Calculated properties

InIr5Ca2Si2 (space group P4/mbm, no. 127) by r2SCAN => EFG asymmetry parameter η at the Si site 0.85